{"formula": "unsupported (101) thin film of I41/amd anatase TiO2 with a thickness of 3 metal-atom layers", "case": "bare", "xc": "one-shot HSE06 on r2SCAN+rVV10 orbitals and geometries", "remark": "not checked against measurements; these methods wrongly put other TiO2 phases below rutile", "energy relative to bulk rutile (P42/mnm) [meV per cation]": 132.7, "relative energy of the corresponding bulk phase (bulk rutile, P42/mnm, taken as zero) [meV per cation]": -90.5}